First-principles data

When Cs4Ga2Se5 in P-1 is calculated with r²SCAN+rVV10 shifted to the HSE06 gap, the onset of direct absorption at 1 per μm is 3.47 eV, the calculated onset above band gap is 0.22 eV, the onset of direct absorption at 10 per μm is 4.06 eV, the direct absorption at 589 nm is 0.00 per μm and the efficiency of an ideal solar cell 0.5 μm thick by direct absorption is 1.5 %. We ran r²SCAN+rVV10 shifted to the HSE06 gap on Cs4KH3F2 in Immm and found that its onset of direct absorption at 1 per μm is 3.91 eV, its calculated onset above band gap is 0.08 eV, its onset of direct absorption at 10 per μm is 4.42 eV, its direct absorption at 589 nm is 0.00 per μm and its efficiency of an ideal solar cell 0.5 μm thick by direct absorption is 0.1 %. We ran r²SCAN+U shifted to the HSE06 gap on Ba3MgU2O9 in P-3m1 and found that its onset of direct absorption at 1 per μm is 5.06 eV, its calculated onset above band gap is 1.26 eV, its onset of direct absorption at 10 per μm is 5.26 eV, its direct absorption at 589 nm is 0.00 per μm and its efficiency of an ideal solar cell 0.5 μm thick by direct absorption is 0.1 %. We ran r²SCAN+rVV10 shifted to the HSE06 gap on ordered Rb0.5Na0.5Br in R-3m and found that its onset of direct absorption at 1 per μm is 5.39 eV, its calculated onset above band gap is 0.02 eV, its onset of direct absorption at 10 per μm is 6.17 eV, its direct absorption at 589 nm is 0.00 per μm and its efficiency of an ideal solar cell 0.5 μm thick by direct absorption is 0.0 %. When RbYTe2O8 in C2/c is calculated with r²SCAN shifted to the HSE06 gap, the onset of direct absorption at 1 per μm is 4.08 eV, the calculated onset above band gap is 0.18 eV, the onset of direct absorption at 10 per μm is 4.78 eV, the direct absorption at 589 nm is 0.00 per μm and the efficiency of an ideal solar cell 0.5 μm thick by direct absorption is 0.0 %. When C11H15NO3 in P-1 is calculated with r²SCAN+rVV10 shifted to the HSE06 gap, the onset of direct absorption at 1 per μm is 4.35 eV, the calculated onset above band gap is 0.06 eV, the onset of direct absorption at 10 per μm is 4.37 eV, the direct absorption at 589 nm is 0.00 per μm and the efficiency of an ideal solar cell 0.5 μm thick by direct absorption is 0.0 %. When K3LiBe2H8 in P-3m1 is calculated with r²SCAN shifted to the HSE06 gap, the onset of direct absorption at 1 per μm is 6.24 eV, the calculated onset above band gap is 0.51 eV, the onset of direct absorption at 10 per μm is 6.59 eV, the direct absorption at 589 nm is 0.00 per μm and the efficiency of an ideal solar cell 0.5 μm thick by direct absorption is 0.0 %. When C10H16N4O2 in P-1 is calculated with r²SCAN+rVV10 shifted to the HSE06 gap, the onset of direct absorption at 1 per μm is 5.35 eV, the calculated onset above band gap is 0.02 eV, the onset of direct absorption at 10 per μm is 5.39 eV, the direct absorption at 589 nm is 0.00 per μm and the efficiency of an ideal solar cell 0.5 μm thick by direct absorption is 0.0 %. When monoclinic Rb2KScF6 is calculated with r²SCAN shifted to the HSE06 gap, the onset of direct absorption at 1 per μm is 9.09 eV, the calculated onset above band gap is 0.19 eV, the onset of direct absorption at 10 per μm is 9.44 eV, the direct absorption at 589 nm is 0.00 per μm and the efficiency of an ideal solar cell 0.5 μm thick by direct absorption is 0.0 %. When CsSbO3 in R-3 is calculated with r²SCAN+rVV10 shifted to the HSE06 gap, the onset of direct absorption at 1 per μm is 4.88 eV, the calculated onset above band gap is 0.49 eV, the onset of direct absorption at 10 per μm is 5.33 eV, the direct absorption at 589 nm is 0.00 per μm and the efficiency of an ideal solar cell 0.5 μm thick by direct absorption is 0.0 %. When Na2BaCrO4 in I-42m is calculated with r²SCAN+U shifted to the HSE06 gap, the onset of direct absorption at 1 per μm is 4.00 eV, the calculated onset above band gap is 0.15 eV, the onset of direct absorption at 10 per μm is 4.04 eV, the direct absorption at 589 nm is 0.00 per μm and the efficiency of an ideal solar cell 0.5 μm thick by direct absorption is 0.0 %. We ran r²SCAN shifted to the HSE06 gap on Li3Zn(CO3)(PO4) in P2_1 and found that its onset of direct absorption at 1 per μm is 7.34 eV, its calculated onset above band gap is 0.79 eV, its onset of direct absorption at 10 per μm is 8.29 eV, its direct absorption at 589 nm is 0.00 per μm and its efficiency of an ideal solar cell 0.5 μm thick by direct absorption is 0.0 %.